compound & space group & system & theory & remark & result \\
\hline
trinickel silicide (Ni$_{3}$Si) & Pm$\bar{3}$m & Cr dopant on a Ni site ($\mathrm{Cr_{Ni}}$), element-rich limits at μ$_{i}$ = μ$_{i}$(pure element) or where a vacancy formation energy reaches zero, other compounds neglected & optB86b-vdW on r2SCAN geometries & not checked against measurements & dissolution energy of Cr from bulk Cr (Ni-rich) 0.94 eV; dissolution energy of Cr from bulk Cr (Si-rich) 0.34 eV \\
excess Ge atom in non-crystalline ZrO$_{2}$ & - & q = +1 e, Fermi level in mid-gap, arithmetic mean over the global-minimum sites of the cells & PBEsol on r2SCAN geometries & not checked against measurements; a learned potential made the glass; charge or spin leaves the guest in some cells & E$_{sol}$ (ref. bulk Ge) 1.09 eV; E$_{sol}$ vs. isolated Ge atom -3.06 eV \\
Al$_{3}$Ru$_{2}$ & I4/mmm & Os dopant on a Ru site ($\mathrm{Os_{Ru}}$) & PBEsol on r2SCAN geometries & not checked against measurements & heat of solution of osmium (references: bulk Os and bulk Ru) 0.54 eV \\
dinickel silicide (Ni$_{2}$Si) & Pnma & Na dopant on a Si site ($\mathrm{Na_{Si}}$) & PBEsol on r2SCAN geometries & not checked against measurements & heat of solution of sodium (references: bulk Na and bulk Si) 3.38 eV \\
MoC & P-6m2 & Ag on Mo's site, rich limits set by the pure elements or spontaneous vacancies, ignoring other compounds & optB86b-vdW on r2SCAN geometries & not checked against measurements & dissolution energy of Ag from bulk Ag (Mo-rich) 5.08 eV; dissolution energy of Ag from bulk Ag (C-rich) 4.63 eV \\
AlOs & Pm$\bar{3}$m & In dopant on an Al site ($\mathrm{In_{Al}}$), element-rich limits at μ$_{i}$ = μ$_{i}$(pure element) or where a vacancy formation energy reaches zero, other compounds neglected & PBEsol on r2SCAN geometries & not checked against measurements & dissolution energy of In from bulk In (Os-rich) 1.76 eV; dissolution energy of In from bulk In (Al-rich) 2.47 eV \\
tungsten semicarbide (W$_{2}$C) & P$\bar{3}$1m & Cr dopant on a W site ($\mathrm{Cr_{W}}$), element-rich limits at μ$_{i}$ = μ$_{i}$(pure element) or where a vacancy formation energy reaches zero, other compounds neglected & optB86b-vdW on r2SCAN geometries & not checked against measurements & dissolution energy of Cr from bulk Cr (W-rich) 0.02 eV; dissolution energy of Cr from bulk Cr (C-rich) -0.06 eV \\
RuTi & Pm$\bar{3}$m & Be dopant on a Ru site ($\mathrm{Be_{Ru}}$), element-rich limits at μ$_{i}$ = μ$_{i}$(pure element) or where a vacancy formation energy reaches zero, other compounds neglected & RPBE on r2SCAN geometries & not checked against measurements & dissolution energy of Be from bulk Be (Ru-rich) 1.40 eV; dissolution energy of Be from bulk Be (Ti-rich) -0.08 eV \\
AlSc & Pm$\bar{3}$m & Hf dopant on a Sc site ($\mathrm{Hf_{Sc}}$), element-rich limits at μ$_{i}$ = μ$_{i}$(pure element) or where a vacancy formation energy reaches zero, other compounds neglected & RPBE on r2SCAN geometries & not checked against measurements & dissolution energy of Hf from bulk Hf (Sc-rich) 0.47 eV; dissolution energy of Hf from bulk Hf (Al-rich) -0.40 eV \\
excess Zn atom in non-crystalline W$_{39}$Si$_{23}$N$_{38}$ & - & largest-void insertion with ionic relaxation, mean of the per-site values & r2SCAN & not checked against measurements; a learned potential made the glass; an estimate, as the glass settled further at some sites; the glass settled further at some sites & E$_{sol}$ (ref. bulk Zn) 0.18 eV \\
cobalt monosilicide (CoSi) & P2$_{1}$3 & I trapped at a vacancy of Co, 6 Co and 7 Si neighbouring I, after migration of one Si from its own sublattice to that of Co, energy to create the vacancy included, I supplied by HI liberating H$_{2}$, Co removed to a pure Co reservoir & RPBE on rescaled r2SCAN geometries & not checked against measurements & solution energy E$_{sol}$ excluding zero-point energy 9.28 eV; energy of dissolution (r2SCAN ZPVE included) 9.31 eV \\
palladium silicide (Pd$_{2}$Si) & P$\bar{6}$2m & Sn dopant on a Si site ($\mathrm{Sn_{Si}}$), most stable of the symmetry-inequivalent sites & r2SCAN & not checked against measurements & heat of solution of tin (references: bulk Sn and bulk Si) 0.37 eV \\
Ti interstitial in hydrogenated amorphous silicon nitride (a-SiN:H, 20 at.% H) & - & q = +3 e, Fermi level in mid-gap, arithmetic mean over the global-minimum sites of the cells & DD-PBE0 on r2SCAN geometries & not checked against measurements; the glass is a bond-switching model & E$_{sol}$ vs. isolated Ti atom -2.54 eV \\
TaN & P-62m & interstitial Na & PBEsol on r2SCAN geometries & not checked against measurements; may not be converged with the cell's size & dissolution energy of Na, referenced to bulk Na 9.67 eV \\
Mo2C & Pbcn & Ir on C's site & RPBE on r2SCAN geometries & not checked against measurements & dissolution energy of Ir with bulk Ir and diamond as reference states 4.93 eV \\
amorphous-phase GeO$_{2}$ & - & one HF molecule, site of lowest insertion energy in one supercell, nearest atom of the unperturbed glass 2.63 Å from its center, tightest contact H–O 1.72 Å & r2SCAN on r2SCAN+rVV10 geometries & not checked against measurements; a learned potential made the glass & solution energy E$_{sol}$ (gas-phase reference, negative = bound) -0.64 eV \\